First-principles data

## monoclinic HfO2 (P21/c), interstitial Ti, total magnetic moment 1 μB for q = -1 and 0 μB for q = -2
HISS results
remark: this method missed its lab check
(-/2-) charge transition level above the VBM: 6.35 eV
(-/2-) charge transition level below the CBM: 0.23 eV